Computed values

formula; symmetry; system; method; remark; maximum zone-center phonon frequency (no LO-TO splitting) [1/cm]
K3Nb2O8Sc; P-3m1, no. 164; using the K3LuNb2O8 cell parameters; r2SCAN+D3(BJ)-ATM; without LO-TO splitting; 892
Zr2Pt2GaSb; I-42d; +0.8% uniaxial strain along [110]; r2SCAN; without LO-TO splitting; 234
BaBiPO6; P312; -; PBEsol; without LO-TO splitting; 694
NiZn5; R32; -; HSE06; without LO-TO splitting; 229
BaFeRuS6; P-6m2, no. 187; -; PBEsol; without LO-TO splitting; 432
Ni3S; Cmcm; -; HSE06; "doubtful: it relaxed to a cell whose proportions differ from the given one's by over 8%; without LO-TO splitting"; 432
AgPS; Pnma, no. 62; biaxially strained by +2.4% in the (001) plane; PBEsol; without LO-TO splitting; 493
Al2AsBP2; P3m1, no. 156; biaxially strained by -0.5% in the (10-10) plane; PBEsol; without LO-TO splitting; 701
GaAl2As3; P3m1; +1% biaxial strain in the (10-10) plane; PBEsol; without LO-TO splitting; 362
HgMgSn2Te4; P2/m, no. 10; -; r2SCAN; without LO-TO splitting; 187
SrIn2O4; Pnma; +2.4% uniaxial strain along [001], other dimensions held; r2SCAN; without LO-TO splitting; 570
Rh3Ru; I4/mmm, no. 139; -; PET-MAD-S 1.6 (machine-learned potential); without LO-TO splitting; 208
F5Fr2Zn; P4/mmm, no. 123; ε_[110] = +1%, uniaxial; PBEsol; without LO-TO splitting; 452
Ba4O5Zn; I4, no. 79; -; rigid-ion Morse (force field); "doubtful: it relaxed to a cell whose proportions differ from the given one's by over 8%; without LO-TO splitting"; 472
CuNiY; P-6m2, no. 187; -; r2SCAN; without LO-TO splitting; 241
silver bismuth sulfide (AgBiS2); P-4m2, no. 115; using the AgInS2 cell parameters; MACE-MPA-0+D3(BJ) (machine-learned potential); without LO-TO splitting; 317